Simulation summary

InAlWO6 in P-31c, #163, (0001)-plane biaxial strain: +3%, cell clamped out of plane
functional: r2SCAN+D3(BJ)-ATM
static k value: 29.6

KCuCl2 in R-3m, #166, (0001)-plane biaxial strain: +2%, cell clamped out of plane
functional: PBEsol
static k value: 3.7

MgGeSe2 in P-3m1
functional: PBEsol
remark: doubtful
static k value: 52.5

lanthanum scandium oxide in R-3, #148, lattice parameters set to LaLuO3 values
functional: r2SCAN
static k value: 33.8
observed: unstrained LaScO3 (Pnma): static permittivity = 30 (298 K)

Sr2SeF2 in I4/mmm, #139
functional: r2SCAN
static k value: 11.7

ZrTiPt2Si2 in P-4m2, #115
functional: r2SCAN
static k value: 20.5

Mg2ZrS3O in Cm
functional: r2SCAN
static k value: 13.0

SrH2PbO2BrCl in Cm, #8, under uniaxial strain of +3% in the [100] direction, other dimensions fixed
functional: PBEsol
static k value: 14.8

Ga4AlN5 in R3m, #160
functional: PBEsol
static k value: 10.1

tin monocarbide in P3m1, #156
functional: r2SCAN
remark: doubtful
static k value: 13.2

GeSi2C3 in P3m1
functional: r2SCAN
static k value: 10.1

Ba2BiTaO6 in C2/m, #12
functional: PBEsol
static k value: 79.0

BaSrAlNbO6 in F-43m, #216
functional: PBEsol
static k value: 26.9

BiGaO3 in Cm, #8, under 3 GPa
functional: PBEsol
remark: doubtful: two programs disagree under PBEsol
static k value: 70.7

CuAg2C3N3SeS2 in Cm
functional: r2SCAN
static k value: 6.2

LuScV2O8 in I-4m2, #119
functional: PBEsol
static k value: 15.8

FrBe2BO3F2 in R32, #155
functional: PBEsol
static k value: 5.4

MgZnGe2P4 in I-4, #82, lattice parameters set to MgCdGe2P4 values
functional: PBEsol
remark: doubtful
static k value: 14.1

Rb2AgAlCl6 in Fm-3m, #225
functional: r2SCAN
static k value: 8.8

Mo3WO12 in P1, #1
functional: r2SCAN
static k value: 23.9

spinel magnesium orthogermanate, (001)-plane biaxial strain: +2%, cell clamped out of plane
functional: r2SCAN
static k value: 8.7

Cd3Zn2Te5 in Imm2, #44
functional: PBEsol
remark: doubtful
static k value: 11.9

ZnHfO3 in R3c, #161, uniaxial strain ε = +0.75% along [1-100]
functional: PBEsol
static k value: 30.8

α-TeO2 in P41212, -3% biaxial strain in the (110) plane, other dimensions held
functional: r2SCAN
static k value: 23.6
observed: unstrained TeO2 (P41212): static permittivity = 23.4 (single crystal, 298 K)